Calculations on YLa3O (Pm-3m) with LDA yield a cell volume per atom of 26.3 Å3/atom. With PET-OMAD-S (machine-learned potential), we obtain for Li2ZrO3 (C2/c) a cell volume per atom of 11.9 Å3/atom. With rVV10, we obtain for Ba2TeI2 (R-3m) a cell volume per atom of 47.6 Å3/atom. With r²SCAN, we obtain for ordered Ba0.5Sr0.5Al1.5Ga0.5O4 (P3) a cell volume per atom of 13.8 Å3/atom. With PBEsol, we obtain for ordered Mg0.5Zn0.5S0.5Se0.5 (Pmm2) (pressure: 1 GPa) a cell volume per atom of 22.1 Å3/atom. Calculations on AuV (P2_1/m) with r²SCAN yield a cell volume per atom of 15.5 Å3/atom. Calculations on NaKRbAs (P6_3mc) with HSE06 yield a cell volume per atom of 34.6 Å3/atom. With HSE06, we obtain for Hf4PtZn (Cmmm) a cell volume per atom of 19.7 Å3/atom. Calculations on Al3AgTi2 (R-3m) with PBEsol yield a cell volume per atom of 15.9 Å3/atom. Calculations on AlGaScN3 (Imm2) (pressure: 2.5 GPa) with PET-OMAD-S (machine-learned potential) yield a cell volume per atom of 9.6 Å3/atom. Calculations on Zn2Pb2MgSe5 (I-4m2) with PET-MAD-S 1.6 (machine-learned potential) yield a cell volume per atom of 29.2 Å3/atom. With r²SCAN, we obtain for BiPtTe (Pmn2_1) (ε_[001] = +2.4%, uniaxial) a cell volume per atom of 26.6 Å3/atom.